Calculated properties

- initially bare amorphous HfO2, then modified (O replaced by 2 F: 5.0 per nm²), recoil ejection of HfF5 from the surface, kick along the outward normal to the group HfF5 as a whole with ligands that it shared with its neighbours, which has 1 Hf-F and 4 F-Hf bonds to the surface and whose Hf lies 1.87 Å below the highest atom, 1.19 nm² cell at 0 K: HSE06 on r2SCAN geometries (remark: not checked against measurements; a learned potential made the glass) energy to remove a neutral HfF₅ fragment to infinity without any relaxation 13.06 eV
- SiC in F-43m, recoiling C atom, bonded to 4 Si, 184-atom cell at 0 K, kicked along [-0.2 -1 -0.57], 29° from pointing at a bonded neighbour, on a line that passes 0.9 Å from the Si atom 1.6 Å ahead: r2SCAN molecular dynamics peak kinetic energy of any non-PKA atom (88.7 eV recoil) 37.6 eV